DFT results

With PET-OMat-S (machine-learned potential), we obtain for hexagonal InCuAgNi3 [P-6m2] (pressure: 5 GPa) an average volume per atom of 13.4 A^3/atom.